First-principles data

We ran PET-MAD-S 1.6 (machine-learned potential) on RaCd2Bi2 (P-3m1) and found that its Hill shear modulus is 16.13 GPa, its E_VRH is 43.01 GPa, its second-order elastic constant C11 is 76.86 GPa, its second-order elastic constant C12 is 24.98 GPa, its second-order elastic constant C13 is 28.16 GPa and its second-order elastic constant C33 is 70.99 GPa.

We ran r2SCAN on the strontium magnesium silicide SrMgSi (No. 62) and found that its Hill shear modulus is 35.38 GPa, its E_VRH is 84.51 GPa, its Voigt-Reuss-Hill Poisson ratio ν_VRH is 0.194, its longitudinal wave speed c_L in a polycrystal is 5.521 km/s and its speed of sound (shear waves, polycrystal) is 3.400 km/s.